Simulation summary

1. Y4AuC2S (P-6m2): r2SCAN EFG tensor eigenvalue Vzz for Au 32.4 ×10²¹ V/m², η of the EFG at Au 0.00, Au NQCC (absolute value) 428 MHz, frequency of the uppermost Au NQR line 214 MHz
2. Ge4 Ir3 La2 Ru1 (P4̄m2): r2SCAN EFG tensor eigenvalue Vzz for Ru 5.24 ×10²¹ V/m²
3. Al1 Au1 Ba1 Sr1 (R3m): r2SCAN+rVV10 EFG tensor eigenvalue Vzz for Au 27.7 ×10²¹ V/m², η of the EFG at Au 0.00, Au NQCC (absolute value) 367 MHz, frequency of the uppermost Au NQR line 183 MHz
4. Mg1 Pt2 Sc2 Y1 (P3̄m1): r2SCAN EFG tensor eigenvalue Vzz for Pt 13.0 ×10²¹ V/m², η of the EFG at Pt 0.00
5. Ir2 Si4 Y3 (C2/m): r2SCAN EFG tensor eigenvalue Vzz for Ir 16.4 ×10²¹ V/m², η of the EFG at Ir 0.65, Ir NQCC (absolute value) 324 MHz, frequency of the uppermost Ir NQR line 173 MHz
6. Au2 Sc1 Zn1 (P4/mmm): r2SCAN EFG tensor eigenvalue Vzz for Au -7.56 ×10²¹ V/m², η of the EFG at Au 0.00
7. Cu2 Ni1 Pt2 (C2/m): r2SCAN EFG tensor eigenvalue Vzz for Pt -5.03 ×10²¹ V/m², η of the EFG at Pt 0.37
8. Ba1 Pd1 Pt2 (R3̄m): r2SCAN EFG tensor eigenvalue Vzz for Pt -22.7 ×10²¹ V/m², η of the EFG at Pt 0.52
9. B1 Ir1 Y1 (P6̄m2): r2SCAN EFG tensor eigenvalue Vzz for Ir -7.79 ×10²¹ V/m², η of the EFG at Ir 0.00, Ir NQCC (absolute value) 154 MHz, frequency of the uppermost Ir NQR line 76.8 MHz
10. Cr1 Ga3 Ir4 (P4/mmm): r2SCAN EFG tensor eigenvalue Vzz for Ir -3.32 ×10²¹ V/m², η of the EFG at Ir 0.16
11. Au3 Sr2 Zn6 (P6̄2m): r2SCAN EFG tensor eigenvalue Vzz for Au -19.9 ×10²¹ V/m², η of the EFG at Au 0.93, Au NQCC (absolute value) 264 MHz, frequency of the uppermost Au NQR line 150 MHz
12. CoAlF5 (Immm): r2SCAN+U EFG tensor eigenvalue Vzz for Co 8.98 ×10²¹ V/m², η of the EFG at Co 0.73, Co NQCC (absolute value) 91.2 MHz, frequency of the uppermost Co NQR line 18.4 MHz, EFG tensor eigenvalue Vzz for Al -0.58 ×10²¹ V/m², η of the EFG at Al 0.05
13. CaAuZn2Si (I4mm): r2SCAN EFG tensor eigenvalue Vzz for Au -20.7 ×10²¹ V/m², η of the EFG at Au 0.00
14. Au2 Bi4 Ni1 (R3̄m): r2SCAN+rVV10 EFG tensor eigenvalue Vzz for Au -6.92 ×10²¹ V/m², η of the EFG at Au 0.00
15. Ca1 Hg1 K2 Sb2 (Ibam): r2SCAN+rVV10 EFG tensor eigenvalue Vzz for Hg -7.32 ×10²¹ V/m², η of the EFG at Hg 0.88, Hg NQCC (absolute value) 68.5 MHz, frequency of the uppermost Hg NQR line 38.4 MHz
16. Cr2RhPt (I-4m2): r2SCAN EFG tensor eigenvalue Vzz for Pt -7.77 ×10²¹ V/m², η of the EFG at Pt 0.11
17. Ir1 Na1 O6 Pb2 (R3): r2SCAN EFG tensor eigenvalue Vzz for Ir -4.34 ×10²¹ V/m², η of the EFG at Ir 0.00
18. Pt1 Rh6 W1 (C2/m): r2SCAN EFG tensor eigenvalue Vzz for W 2.40 ×10²¹ V/m², EFG tensor eigenvalue Vzz for Pt -1.52 ×10²¹ V/m², η of the EFG at Pt 0.88
19. Au2 Ti1 V5 (P4̄m2): r2SCAN EFG tensor eigenvalue Vzz for Au 1.70 ×10²¹ V/m², η of the EFG at Au 0.05
20. Cl10 In6 Ir1 (P1̄): r2SCAN+rVV10 EFG tensor eigenvalue Vzz for Ir 29.2 ×10²¹ V/m², η of the EFG at Ir 0.11, Ir NQCC (absolute value) 577 MHz, frequency of the uppermost Ir NQR line 289 MHz
21. Au1 Co6 Y12 (Im3̄): r2SCAN EFG tensor eigenvalue Vzz for Y -4.41 ×10²¹ V/m², η of the EFG at Y 0.47, EFG tensor eigenvalue Vzz for Co 5.23 ×10²¹ V/m², η of the EFG at Co 0.75, Co NQCC (absolute value) 53.1 MHz, frequency of the uppermost Co NQR line 10.7 MHz
22. H1 Ir1 La1 Si1 (P4/nmm): r2SCAN EFG tensor eigenvalue Vzz for Ir 2.24 ×10²¹ V/m², η of the EFG at Ir 0.00
23. Ir1 Si2 Zr2 (P4/mbm): r2SCAN EFG tensor eigenvalue Vzz for Ir -9.06 ×10²¹ V/m², η of the EFG at Ir 0.00
24. Ca5AuSn4 (P4/mmm): r2SCAN EFG tensor eigenvalue Vzz for Au 14.2 ×10²¹ V/m², η of the EFG at Au 0.00, Au NQCC (absolute value) 188 MHz, frequency of the uppermost Au NQR line 93.9 MHz
25. Au1 Pd4 Ti3 (Pmma): r2SCAN EFG tensor eigenvalue Vzz for Au -12.2 ×10²¹ V/m², η of the EFG at Au 0.59, Au NQCC (absolute value) 161 MHz, frequency of the uppermost Au NQR line 85.0 MHz
26. Al8 Pt1 Sc2 (P4/mmm): r2SCAN EFG tensor eigenvalue Vzz for Pt 10.7 ×10²¹ V/m², η of the EFG at Pt 0.00
27. In3 Pt2 Sc3 (P6̄2m): r2SCAN EFG tensor eigenvalue Vzz for Pt 24.6 ×10²¹ V/m², η of the EFG at Pt 0.00
28. Au1 Ca3 Ga3 (C2/m): r2SCAN EFG tensor eigenvalue Vzz for Au 19.4 ×10²¹ V/m², η of the EFG at Au 0.05, Au NQCC (absolute value) 256 MHz, frequency of the uppermost Au NQR line 128 MHz
29. Au2 Mg1 Mn1 (P4/mmm): r2SCAN EFG tensor eigenvalue Vzz for Au -9.27 ×10²¹ V/m², η of the EFG at Au 0.52, Au NQCC (absolute value) 123 MHz, frequency of the uppermost Au NQR line 64.0 MHz
30. Au1 Cs2 S4 V1 (Fddd): r2SCAN+rVV10 EFG tensor eigenvalue Vzz for Au -13.8 ×10²¹ V/m², η of the EFG at Au 0.08
31. In5 La2 Pt4 (Fmmm): r2SCAN EFG tensor eigenvalue Vzz for Pt -11.7 ×10²¹ V/m², η of the EFG at Pt 0.65
32. Ni3Pt2Cu3 (Pmmm): r2SCAN EFG tensor eigenvalue Vzz for Pt -2.24 ×10²¹ V/m², η of the EFG at Pt 0.19